First-principles data

Compound; Space group; System; Theory; Remark; Result; lab value
Ba2CuHgO4; P4/mmm; bismuth replacing mercury (BiHg), 1 in 4; PBEsol+U; -; average DOS within approximately ±0.4 eV of the Fermi level 0.162 states/eV per atom; -
BaO6SrTi2; P4mm; nitrogen replacing oxygen (NO) (site 4 of 4), 4.17% N; DFT-r2SCAN; -; "calculated width of the largest electronic gap close to E_F 1.553 eV; calculated occupied-unoccupied gap 0.000 eV"; Ba0.5Sr0.5TiO3 (alloy, Pm-3m): optical gap 3.2 eV (film, spin-coated at 8000 rpm on Si(100), annealed 850 C, reflectance Tauc plot)
O4SiSn(110) surface; C2221; 5.3 Å film; DFT-PBE; -; "mean nearest-neighbour distance 1.719 Å; film thickness measured between the outermost atomic centers 2.983 Å; minimum interatomic distance 1.629 Å"; -
AsCs2H4O8P; Pm; -; MACE-MPA-0+D3(BJ) (machine-learned potential); doubtful: the cell and its end members may not have kept one structure; excess enthalpy over a mechanical mixture of P21/m CsH2PO4 and P21/m CsH2AsO4 0.955 meV per atom; -
Mn2P; P-62m; sulfur replacing phosphorus (SP) (site 1 of 2), 1 in 9; DFT-PBE; -; "average DOS within approximately ±0.4 eV of the Fermi level 0.876 states/eV per atom; spin polarization P close to the Fermi level 27.28 %; total spin moment m_s of the cell 32.28 μB; largest single-site spin moment (m_max) 2.672 μB"; -
InGaAsSb; P3m1; -; PBE+D3; -; calculated bandgap energy 0.00 eV; -
Al2GaNP2; P3m1; -; DFT-PBE; -; calculated bandgap energy 0.00 eV; -
C2HfTi; Pmmn; molybdenum replacing titanium (MoTi), 1 in 8; DFT-PBE; -; "unit-cell parameter a 3.179 Å; b-axis length 4.516 Å; c 6.352 Å; average distance from the dopant site to its 6 nearest neighbors 2.213 Å; relative change in mean atomic volume -0.186 %"; -
CrN3Sr3(0001) surface; P63/m; 10.5 Å film; DFT-PBEsol; doubtful; E_vac − E_CBM 2.17 eV; -
OSn; Pmn21; 2D form, 1 layer; rev-vdW-DF2; -; cleavage energy E_cl 0.30 J m-2; -
BaCaZr2O6; Imm2; -; MACE-MPA-0 (machine-learned potential); -; formation energy -3.36 eV atom⁻¹; -
Pd4S(001) surface; P-421c; 8.3 Å film; DFT-PBEsol; -; average DOS within approximately ±0.2 eV of the Fermi level 0.614 states/eV per atom; -
rock salt SSc(001) surface; -; 12.9 Å film; DFT-PBEsol; -; WF 2.91 eV; -
Al2NiRu; P4/mmm; -; DFT (LDA); doubtful: it includes the strain energy of another functional's geometry; formation energy -0.69 eV atom⁻¹; -
BiSb3Te6; Cm; 2D form, 2 layers; r2SCAN+rVV10; -; ionization potential 4.51 eV; -
Ge3SiO8; Cmmm; Bi substituting for Ge (site 1 of 2), 1 in 6; DFT-HSE06; doubtful; "calculated width of the largest electronic gap close to E_F 1.346 eV; total spin moment m_s of the cell 0.000 μB; largest single-site spin moment (m_max) 0.000 μB"; -
TiCoCu2; Pmmm; (110) surface, 6.5 Å film; DFT-PBE; doubtful; net spin moment 0.23 Bohr magnetons per atom; -
diamond-cubic Ge; Fd-3m; -; DFT (LDA); -; "Poisson's ratio ν_H in the Hill approximation 0.218; polycrystalline P-wave velocity 4.995 km/s; aggregate shear-wave velocity V_S 2.999 km/s; Debye temperature Θ_D from the average sound velocity 348.4 K"; Poisson's ratio 0.28, longitudinal speed of sound 5.41 km/s, transverse speed of sound 3.18 km/s (298 K, quasi-isotropic), Debye temperature 366 K (cubic, 300 K)
As2BaCoNi(100) surface; I-4m2; 8.1 Å film; DFT (LDA); -; "average DOS within approximately ±0.2 eV of the Fermi level 0.740 states/eV per atom; largest single-site spin moment (m_max) 0.000 μB"; -
Sc2ZrAs2S2; Pmmm; N substituting for S (next to 2 Sc and 2 Zr), 1 in 8; DFT-PBEsol; -; average DOS within approximately ±0.4 eV of the Fermi level 0.363 states/eV per atom; -
B11 CuTi(001) surface; -; 17.5 Å film; DFT-r2SCAN; -; WF 4.24 eV; -
Ga3AsN2; Cmc21; neutral As vacancy, 36-atom cell, from the pure elements; DFT-PBEsol; -; energy of formation 3.04 eV; -
Al2AsP(11-20) surface; P3m1; 7.9 Å film; DFT-PBEsol; -; ionization potential 5.69 eV; -
Li2MgPb(0001) surface; P63/mmc; 17.3 Å film; r2SCAN+D3(BJ); -; calculated bandgap energy 0.00 eV; -
BiPdPtSb(11-20) surface; P3m1; 6.3 Å film; BLYP; doubtful: it includes the strain energy of another functional's geometry; surface formation energy 0.47 J m-2; -
Tl2FeGeTe4; I-42m; (100) surface, 8.2 Å film; DFT-PBEsol; -; E_vac − E_CBM 4.55 eV; -
LuN2Y(110) surface; P4/mmm; 9.5 Å film; DFT-HSE06; -; calculated direct gap E_g,dir 1.137 eV; -
AlGaO3; R32; zinc replacing aluminum (ZnAl), 1 in 8; DFT-PBEsol; -; "total spin moment m_s of the cell 1 μB; largest single-site spin moment (m_max) 0.120 μB"; -
AlGa3N4; P3m1; carbon replacing nitrogen (CN) (site 3 of 4), 1 in 16; MACE-MPA-0 (machine-learned potential); -; energy of substitution 2.61 eV; -
O8SiSn3; Pmmm; -; DFT-r2SCAN; doubtful: it includes the strain energy of another functional's geometry; formation energy -1.99 eV atom⁻¹; -
NiAgCu4; Cm; (010) surface, 5.5 Å film; DFT-PBE; -; surface formation energy 1.41 J m-2; -
AsGaSc2Ta2(110) surface; F222; 6.8 Å film; DFT-PBE; -; surface formation energy 1.79 J m-2; -